Simulation summary

| Crystal | Case | Method | Remark | Adsorption energy of the intact molecule, negative when bound [eV] |
|---|---|---|---|---|
| SiOCH model surface of methylated a-SiO2 (2.8 Si-CH3/nm², 1.4 OH/nm²) | RuO4 adsorbed on a full inhibitor layer of octylphosphonic acid (bound by OctPO3H2 + OH* → PC8H18O3* + H2O; 0.7 per nm²), simulation cell cross-section 1.45 nm² | r2SCAN+rVV10 | not checked against measurements; one patch of a glass that a learned potential made; the slab may have a lower form | -0.51 |
| Ru (0001), bare | hexafluoroacetylacetone (enol) adsorbed, simulation cell cross-section 1.01 nm² | optB88-vdW//r2SCAN+rVV10 | not checked against measurements | -2.22 |
| a-Si3N4 with 4.3 NH2/nm² and 4.3 NH/nm² | tricarbonyl(1,3-cyclohexadiene)ruthenium adsorbed on a full inhibitor layer of acetic acid (bound by AcOH + NH2* → C2H3O2* + NH3; 4.3 per nm²), less one molecule per cell,, simulation cell cross-section 1.16 nm² | rev-vdW-DF2//r2SCAN+rVV10 | not checked against measurements; one patch of a glass that a learned potential made; the slab has a lower form | -0.64 |
| W (110), bare | HfCl4 adsorbed on a full inhibitor layer of butyltrihydroxysilane (bound by Si(nBu)(OH)3 → SiC4H11O3* + ½ H2; 5.4 per nm²), simulation cell cross-section 1.48 nm² | rev-vdW-DF2//r2SCAN+rVV10 | not checked against measurements | -0.35 |